[r²SCAN] Pd5Te2 (space group C2/m, #12): electrons per atom (filled shells, Pd 4d) = 9.3, band centre from the Fermi level (filled shells, Pd 4d) = -2.75 eV, electrons per atom (filled shells, Te 5s) = 1.8, band centre from the Fermi level (filled shells, Te 5s) = -12.43 eV, electrons per atom (filled shells, Te 5p) = 4.0, band centre from the Fermi level (filled shells, Te 5p) = -4.93 eV
[r²SCAN] Ag2PbBiF8 (space group P-1): magnetisation = 0.063 T, spin polarisation at Fermi level = -100 %